crystal, symmetry, system, functional, remark, result
niobium mononitride, Fm-3m, under [221] uniaxial tensile stress, r²SCAN, "in r2SCAN the structure is unstable, or nearly so, even before it's strained", true tensile stress (at 1% tensile strain) 1.97 GPa; true tensile stress (at 2.5% tensile strain) 5.21 GPa; true tensile stress (at 5% tensile strain) 10.4 GPa; true tensile stress (at 6.2% tensile strain) 12.4 GPa; true tensile stress (at 7.5% tensile strain) 13.6 GPa; true tensile stress (at 8.1% tensile strain) 13.4 GPa
copper, Fm-3m, "ordered substitutional alloy with Mo occupying 1/16 of the Cu sites, neutral Cu15Mo cell of space group Im-3m, uniaxial tension along [110], other stress components relaxed", RPBE, -, true tensile stress (at 1% tensile strain) 1.03 GPa; true tensile stress (at 2.5% tensile strain) 2.36 GPa; true tensile stress (at 5% tensile strain) 3.69 GPa; true tensile stress (at 6.2% tensile strain) 3.94 GPa; true tensile stress (at 6.8% tensile strain) 3.98 GPa; true tensile stress (at 7.5% tensile strain) 3.93 GPa
platinum dialuminide, Fm-3m, "CaF2 prototype, tensile axis ∥ [100], constant hydrostatic P = 4 GPa, other σ_ij relaxed, σ = ε = 0 under pressure alone", r²SCAN, past the first instability in r2SCAN, true tensile stress (at 25% tensile strain) 22.3 GPa; true tensile stress (at 27.5% tensile strain) 24.9 GPa; true tensile stress (at 30% tensile strain) 27.5 GPa; true tensile stress (at 32.5% tensile strain) 30.4 GPa; true tensile stress (at 35% tensile strain) 33.0 GPa; true tensile stress (at 37.5% tensile strain) 35.3 GPa
wolfram, Im-3m, "ordered substitutional alloy with Ru occupying 1/16 of the W sites, charge-neutral W15Ru cell with Pm-3m symmetry, uniaxial tensile loading along [100], all other stress components relaxed to zero", RPBE, -, true tensile stress (at 15% tensile strain) 23.0 GPa
ruthenium metal, P63/mmc, "ordered substitutional alloy with Ge occupying 1/16 of the Ru sites, P-6m2 Ru15Ge cell, zero net charge, [0001] tensile loading, transverse and shear stresses relaxed", GGA-PBEsol, -, true tensile stress (at 12.5% tensile strain) 35.3 GPa; true tensile stress (at 15% tensile strain) 34.3 GPa
zirconium mononitride, Fm-3m, "strained along the (100) plane normal, no lateral cell relaxation", RPBE, -, true tensile stress (at 1.2% tensile strain) 5.43 GPa; true tensile stress (at 3% tensile strain) 12.3 GPa; true tensile stress (at 6% tensile strain) 20.7 GPa; true tensile stress (at 9% tensile strain) 26.0 GPa